At the r²SCAN with half a core hole level, an O atom (neighbours Ga at 1.77 Å (which has 3 O), Zn at 1.96 Å (4 O), In at 2.19 Å (5 O); 3.48 Å from the defect) at an O vacancy (charge +2; the missing O was bonded to 1 Ga and 2 Zn; nearest metals Zn at 2.2 Å, Ga at 2.7 Å, Zn at 2.8 Å, Zn at 3.0 Å and Ga at 3.5 Å) in amorphous InGaZnO4 (cooled at 3 K/ps) (remark: such values missed their lab check; a learned potential made the glass; includes a lasting rearrangement of the glass) shows an O K-edge absorption onset shift relative to the same atom without the defect of 0.04 eV and a shift in the center of gravity of the O K-edge absorption relative to the same atom without the defect of -0.17 eV.
According to r²SCAN with half a core hole, an O atom (neighbours Ga at 1.83 Å (which has 4 O), Zn at 1.94 Å (4 O), Zn at 2.02 Å (4 O); 3.4 Å from the defect) at an O vacancy (charge 0; the missing O was bonded to 1 Ga and 3 Zn; nearest metals Ga at 1.6 Å, Zn at 1.8 Å, Zn at 2.5 Å, Zn at 2.7 Å and Ga at 3.6 Å) in amorphous Ga-Zn-O with Ga:Zn = 1:1 (remark: such values missed their lab check; a learned potential made the glass) has an O K-edge absorption onset shift relative to the same atom without the defect of -0.38 eV and a shift in the center of gravity of the O K-edge absorption relative to the same atom without the defect of 0.24 eV.